First-principles data

Crystal  Symmetry  Case  Functional  Result
TiTaWAl  P4mm, no. 99  -  DFT-PBEsol  single-crystal elastic constant C13 125.8 GPa; single-crystal elastic constant C33 246.5 GPa; single-crystal elastic constant C44 90.55 GPa; direction-averaged ωp 3.044 eV; basal-plane Drude plasma energy ħω_p 3.122 eV; intraband plasma energy for polarisation parallel to the c axis 2.884 eV
AlB2N3  Cm  -1% uniaxial strain along [100]  vdW-DF-cx  average volume per atom 9 Å3/atom